Calculated properties

mBEEF run on CuTeBiSe in R3m finished: direction-averaged hole mass m_h (harmonic mean) = 0.328 m0